Calculated properties

Compound, System, Theory, Remark, Stable charge state at the VBM of amorphous InGaZnO4 [e], Stable charge state with the Fermi level at the conduction band minimum of a-InGaZnO4 [e]
"vacant O site with 2 of the surrounding O atoms replaced by 2 N near the SiO2/InGaZnO4 interface (both amorphous, model 2)", 0.4 Å into the amorphous SiO2 from interface 1, HISS, one site in one model; shallow levels aren't counted; a nearby site is lower; a lower state of another sort isn't counted; includes a wider rearrangement of the stack, 1, 0.00